Computed values

vdW-DF2 gives substitutional Al on the Zn site (Al_Zn) (site 3 of 5) in tetragonal Ba2AgZn7 (P-4m2) (substituted fraction x = 1/28) a DOS within ~0.4 eV of EF of 0.615 states/eV per atom.